RuCuCaSi$_2$ in No. 119
functional: DFT-HSE06
electronic DOS in a window of about ±0.2 eV centered on the Fermi energy: 0.438 states/eV per atom

In$_2$CaO$_4$ in No. 227
functional: PET-MAD-S 1.6 (machine-learned potential)
bulk modulus: 135 GPa

SnGe2 in Imm2
functional: r2SCAN+SOC
volume per atom: 27 Å3/atom

NiAs-type MgSe in No. 194
functional: vdW-DF-C09
volume per atom: 21 Å3/atom